Calculated properties

Calculations on C18H19Cl2FeN6O3S2 (space group Cc) with HSE06 yield a magnetic moment of 0.10 μB per atom.
Calculations on Co2Pd2Mn (space group I4mm) with PBEsol yield a magnetic moment of 1.49 μB per atom.
With HSE06, we obtain for Co$_3$CuNi$_4$ intermetallic (space group Cm, #8) ((001) in-plane biaxial strain of -1.5%) a magnetic moment of 1.14 μB per atom.
Calculations on Ni$_3$Pd$_3$Ga$_2$ intermetallic (space group Pmmm, #47) with LDA yield a magnetic moment of 0.10 μB per atom.
Calculations on UGeS (space group I4/mmm) with LDA+SOC yield a magnetic moment of 0.34 μB per atom.
With PBEsol+SOC, we obtain for MgCrSi$_4$O$_{10}$ (space group P4/ncc, #130) a magnetic moment of 0.25 μB per atom.
Calculations on VCo$_2$Ga intermetallic (space group P4/mmm, #123) (P4/mmm ordered phase, 33% dissimilar pairs) with PBEsol yield a magnetic moment of 0.52 μB per atom. Experiment gives VCo2Ga (L2_1, Fm-3m) a saturation moment per atom of 0.487 μB.
With r2SCAN, we obtain for L12 Fe$_3$Ga (space group Pm$\bar{3}$m, #221) (-1.5% uniaxial strain parallel to [111]) a magnetic moment of 1.81 μB per atom.
Calculations on EuHCl (space group P4/nmm, #129) with PBE0 yield a magnetic moment of 2.33 μB per atom.
With LDA, we obtain for the zinc copper tin oxide ZnCuSn$_2$O$_6$ (space group R3, #146) a magnetic moment of 0.10 μB per atom.
With AM05+SOC, we obtain for CeLi2In (space group Fm-3m) a magnetic moment of 0.22 μB per atom.
With r2SCAN, we obtain for Ni2Mo3O8 (space group P63mc) (-1% uniaxial strain along [0001]) (remark: doubtful: a label or description may not fit the structure that was computed) a magnetic moment of 0.31 μB per atom.